First-principles data

DFT-PBEsol gives Zr3CN in R3c a volume per atom of 14.6 A^3/atom.